According to DFT-PBEsol, the scandium molybdenum carbide ScMoC2 (P6_3/mmc) has a V/N of 10.8 Å³/atom.